| crystal | symmetry | system | method | remark | result |
|---|---|---|---|---|---|
| Y2MgIr4Si3 | P-4m2 | - | r2SCAN | metallic, and in good metals electrons carry most of the heat | ratio of bulk modulus to shear modulus 3.29; P-wave velocity VP 4.83 km/s; transverse elastic wave velocity vt 2.25 km/s; mean acoustic wave velocity 2.53 km/s; Debye temperature 293 K; glass limit of κ_lat 0.78 W m-1 K-1 |
| CsCuCrF6 | Imma | - | r2SCAN+U | - | hull distance 0.0 meV/atom; ρ_calc 4.37 g/cm3 |
| Gd3InO6 | Cmc21 | - | r2SCAN shifted to the HSE06 gap | - | direct optical absorption onset E_onset at 1 μm⁻¹ 4.25 eV; theoretical absorption onset energy minus bandgap 0.24 eV; direct optical absorption onset E_onset at 10 μm⁻¹ 4.88 eV; linear absorption coefficient (direct transitions, 589 nm) 0.00 per μm; ideal PCE at 0.5 μm absorber thickness (direct transitions only) 0.0 % |
| CrAs | P63/mmc | - | r2SCAN | - | Cr 3d projected DOS at the Fermi level (states/eV per Cr atom) 0.46; As 4s projected DOS at the Fermi level (states/eV per As atom) 0.014; As 4p projected DOS at the Fermi level (states/eV per As atom) 0.13 |
| FeOF | P42/m | - | r2SCAN+U | - | electron DOS effective mass 26 m_e; Nc at room temperature 3.4e+21 per cm³; energy offset of the next same-spin conduction band 0.00 eV; effective mass of a hole (m*h) 3.5 m_e; hole DOS effective mass 7.6 m_e; valence-band effective DOS at room temperature 5.3e+20 per cm³ |
| CaFe2Br8 | C2/m | - | r2SCAN+U+rVV10 shifted to the HSE06 gap | - | index of refraction for b-polarized light (589 nm) 1.95; n(589 nm) at 11° from c 2.03; refractive index at 589 nm for light polarized at 16° to a 2.14 |
| Fe2Pd9Te | P4/mmm | - | r2SCAN | - | average Bader volume per Fe atom 10.8 Å^3; average Bader volume per Pd atom 15.7 Å^3; average Bader volume per Te atom 19.2 Å^3 |
| Eu2UF8 | I4/mmm | 151Eu Mössbauer effect | r2SCAN | - | Eu Mössbauer isomer shift with respect to EuF3 -10.6 mm/s; quadrupole coupling eQV_zz at the Eu site 6.19 mm/s; europium electric field gradient (Vzz) 4.92 ×10²¹ V/m²; asymmetry parameter of the electric field gradient at Eu 0.00 |